Calculated properties

At the one-shot HSE06 on r²SCAN+rVV10 orbitals and geometries level, a free-standing (-111) film of 8 cation layers cut from monoclinic (P21/c) ZrO2 (with 4 H2O taken up on each face per 44 Å² cell) (remark: not checked against measurements; some molecules are loosely bound and turn easily; sensitive to the arrangement of H; the k-mesh can miss a band edge) shows an EA (bulk band edge, higher-vacuum-level surface) of 1.05 eV and an electron affinity χ of the lower-E_vac face, referenced to the bulk conduction band minimum of 1.00 eV.

According to one-shot HSE06 on r²SCAN+rVV10 orbitals and geometries, a Pca2_1 HfO2 (111) slab in vacuum (5 cation layers) (polar axis c, with 1 × (O replaced by 2 Cl) on each face per 45 Å² cell) (remark: not checked against measurements; the k-mesh can miss a band edge) has a bulk-referenced electron affinity (positive polarization face) of 1.67 eV and a χ (bulk CBM, P⁻ surface) of 3.72 eV.

According to HSE06 on r²SCAN+rVV10 geometries, a freestanding (010)-oriented monoclinic Hf0.5Zr0.5O2 (P21/c) thin film with a thickness of 6 cation layers (Hf and Zr in alternate planes, in-plane lattice relaxed, with areas as cut, bare) (remark: not checked against measurements; the k-mesh can miss a band edge) has an EA (bulk band edge, higher-vacuum-level surface) of 3.55 eV and an electron affinity χ of the lower-E_vac face, referenced to the bulk conduction band minimum of 3.52 eV.